ZrHfO4 (P-4m2), at 12 GPa | DFT (PBE) | lowest q = 0 optical phonon frequency ν_opt (minus sign if imaginary): 124.3 cm^-1
Sc7InN8 (C2/m) | DFT (PBE) | hole conductivity effective mass (directional harmonic mean): 0.457 m_e
La3Sc (Imm2), -1.2% uniaxial strain along [010] | DFT (PBEsol) | average vF: 2.171 10⁵ m/s | total energy per atom referenced to zero strain: 0.804 meV/atom | tension-positive uniaxial stress: -0.588 GPa
Ge2SbGaS5 (P3m1) | DFT (LDA) | volume: 19.4 Å³ per atom
GdRuGa3 (Pm-3m, No. 221) | PBE+U | enthalpy of formation: -0.54 eV/atom
Al4TeSeS2 (P3m1, No. 156), at 6 GPa | r2SCAN+D3(BJ) | me*: 0.60 m_e
CdMg4S5 (R3m, No. 160) | BLYP | volume: 25.0 Å³ per atom
Ge | DFT (PBE) | empirical-model Hv: 6.650 GPa | longitudinal sound speed in the polycrystalline material: 4.858 km s⁻¹ | vt (polycrystal): 2.958 km s⁻¹ | Debye characteristic temperature from elastic data: 337.4 K [experimental value: microindentation hardness 7.644 GPa, longitudinal speed of sound 5.32 km/s, transverse speed of sound 3.26 km/s, Debye temperature 374 K (diamond, 300 K)]